Calculated properties

crystal & space group & measured & functional & result \\
\hline
GeHgK2Se4 & I-42m & - & r2SCAN+rVV10 shifted to the HSE06 gap & refractive index at 589 nm (across c) 2.53; refractive index at 589 nm (along c) 2.87 \\
Ba2SnS4 & P21/c & - & r2SCAN+rVV10 shifted to the HSE06 gap & refractive index at 589 nm (at 12° from a) 2.35; refractive index at 589 nm (along b) 2.36; refractive index at 589 nm (at 11° from c) 2.39 \\
AsTe3V3 & P63/m & - & r2SCAN shifted to the HSE06 gap & refractive index at 589 nm (across c) 2.96; refractive index at 589 nm (along c) 3.55 \\
O3-FeLiO2 & - & FeLiO2 (phase not stated): refractive index = 2.4 (at 589 nm), refractive index = 2.14 (at 589 nm) & r2SCAN+U shifted to the HSE06 gap & refractive index at 589 nm (across c) 2.22; refractive index at 589 nm (along c) 2.02 \\
PdAuF5 & P-1 & - & r2SCAN shifted to the HSE06 gap & refractive index at 589 nm (at 58° from a) 2.05; refractive index at 589 nm (at 35° from c) 2.62; refractive index at 589 nm (at 37° from b) 2.77 \\
Br5ClCs2Th & I4mm & - & r2SCAN+rVV10 shifted to the HSE06 gap & refractive index at 589 nm (across c) 1.84; refractive index at 589 nm (along c) 1.82 \\
F8HgNa5 & I-4 & - & r2SCAN shifted to the HSE06 gap & refractive index at 589 nm (across c) 1.12; refractive index at 589 nm (along c) 1.11 \\
CaF6Hf & Cmme & - & r2SCAN shifted to the HSE06 gap & refractive index at 589 nm (along a) 1.52; refractive index at 589 nm (along b) 1.54; refractive index at 589 nm (along c) 1.54 \\
Am3Cr4LaO12 & Pm & - & r2SCAN+U shifted to the HSE06 gap & refractive index at 589 nm (at 36° from c) 2.30; refractive index at 589 nm (at 37° from a) 2.33; refractive index at 589 nm (at 11° from b) 2.38 \\
CrH7K3 & Fmm2 & - & r2SCAN shifted to the HSE06 gap & refractive index at 589 nm (along a) 1.74; refractive index at 589 nm (along b) 1.70; refractive index at 589 nm (along c) 1.74 \\
Er2Si2O7 & C2/m & - & r2SCAN shifted to the HSE06 gap & refractive index at 589 nm (at 3° from c) 1.69; refractive index at 589 nm (along b) 1.73; refractive index at 589 nm (nearly perpendicular to the bc plane) 1.74 \\
BaLa2O4 & Cmcm & - & r2SCAN shifted to the HSE06 gap & refractive index at 589 nm (along a) 2.03; refractive index at 589 nm (along b) 2.03; refractive index at 589 nm (along c) 1.98 \\
K3Tl3MgBr8 & R-3m & - & r2SCAN+rVV10 shifted to the HSE06 gap & refractive index at 589 nm (across c) 1.86; refractive index at 589 nm (along c) 1.91 \\
NbRbSe4Sr & P21/m & - & r2SCAN+rVV10 shifted to the HSE06 gap & refractive index at 589 nm (perpendicular to the ab plane) 2.51; refractive index at 589 nm (along a) 2.62; refractive index at 589 nm (along b) 2.65 \\
AgGaGe2O6 & C2/c & - & r2SCAN shifted to the HSE06 gap & refractive index at 589 nm (at 13° from a) 1.77; refractive index at 589 nm (along b) 1.80; refractive index at 589 nm (at 34° from c) 1.81 \\
SrV2(PO4)2·2H2O & C2/m & - & r2SCAN+U shifted to the HSE06 gap & refractive index at 589 nm (at 20° from a) 1.72; refractive index at 589 nm (at 44° from c) 1.74; refractive index at 589 nm (along b) 1.75 \\
Li2FeW2O8 & P-1 & - & r2SCAN+U shifted to the HSE06 gap & refractive index at 589 nm (at 48° from a) 2.21; refractive index at 589 nm (at 41° from c) 2.25; refractive index at 589 nm (at 21° from b) 2.33 \\
Br6ClNp & C2/m & - & r2SCAN+rVV10 shifted to the HSE06 gap & refractive index at 589 nm (at 37° from a) 2.46; refractive index at 589 nm (at 11° from b) 2.51; refractive index at 589 nm (at 16° from c) 2.63 \\
F4Fe & P212121 & - & r2SCAN+U shifted to the HSE06 gap & refractive index at 589 nm (along a) 2.00; refractive index at 589 nm (along b) 1.99; refractive index at 589 nm (along c) 1.96 \\
Tl3Mn2SnF9 & P-3m1 & - & r2SCAN+U shifted to the HSE06 gap & refractive index at 589 nm (across c) 1.91; refractive index at 589 nm (along c) 1.89 \\
Cl7Mn2Rb3 & I4/mmm & - & r2SCAN+U+rVV10 shifted to the HSE06 gap & refractive index at 589 nm (across c) 1.73; refractive index at 589 nm (along c) 1.72 \\
Ce3UN6 & R-3 & - & r2SCAN shifted to the HSE06 gap & refractive index at 589 nm (across c) 3.55; refractive index at 589 nm (along c) 3.36 \\
Ac2P3N7 & C2/c & - & r2SCAN shifted to the HSE06 gap & refractive index at 589 nm (nearly perpendicular to the bc plane) 2.19; refractive index at 589 nm (at 6° from c) 2.21; refractive index at 589 nm (along b) 2.28 \\
Co3Na2O6 & C2/m & - & r2SCAN+U shifted to the HSE06 gap & refractive index at 589 nm (perpendicular to the ab plane) 2.17; refractive index at 589 nm (along a) 2.66; refractive index at 589 nm (along b) 2.68 \\